Computed values

When a Zn atom (bonded to 4 O at 1.89 to 2.01 Å) (the higher in coupling of 2 such) in a-InGaZnO₄ (quenched structure 6, no defects) is calculated with r2SCAN (remark: such values missed their lab check; a learned potential made the glass), the QCC C_Q for Zn-67 is 28.9 MHz and the electric field gradient asymmetry parameter is 0.52.
We ran r2SCAN+rVV10 on the reaction O-H* + SiMe3(NMe2) + MeNH2 → O-SiMe3* + HNMe2 + MeNH2 (first ligand exchange) on α-cristobalite SiO2(101) with 4.9 single silanols per nm² (1.63 nm² cell) (remark: this method missed its lab check on barriers; a higher saddle may lie on the way; a lower path may exist) and found that its forward reaction barrier from the adsorbed state is 1.09 eV, its ΔE‡ measured from the infinitely separated reactants is -0.72 eV and its E_b,rev referenced to the adsorbed products is 0.79 eV.